Formula  Case  Theory  Remark  lg of the substrate-to-substrate uptake rate ratio, W(110) divided by Si$_3$N$_4$, T = 150 °C  lg of the substrate-to-substrate uptake rate ratio, W(110) divided by Si$_3$N$_4$, T = 250 °C  lg of the substrate-to-substrate uptake rate ratio, W(110) divided by Si$_3$N$_4$, T = 350 °C
bare W(110) versus amorphous Si$_3$N$_4$ with 4.3 NH$_2$ and 4.3 NH per nm²  initial uptake of triethylaluminium after the inhibitor (dimethylamino)trimethylsilane (100 Pa; a layer with a one-molecule gap in each cell wherever it stays), precursor supplied at 10 Pa  transition-state theory on r2SCAN+rVV10 (no better than guessing on published processes)  this method missed its lab check on sticking probabilities; first steps on ideal surfaces, not a film's selectivity; one patch of a glass that a learned potential made; the slab has a lower form; this approach missed its lab check on selectivity; uptake on W(110) may be too high  0.0  0.1  0.6